Simulation summary

| crystal | space group | case | theory | substitution energy [eV] |
|---|---|---|---|---|
| K<sub>2</sub>FeC<sub>4</sub>O<sub>4</sub> | #70 | Re<sub>Fe</sub>, substitution level 1/4 | DFT (PBEsol) | 2.03 |